r2SCAN+rVV10 run on As4Ba3Si2 (space group C2/c, monoclinic) finished: energy above hull (E_hull) = 89 meV per atom, cohesive energy E_c = 4.08 eV per atom, volumetric mass density = 4.98 g/cm³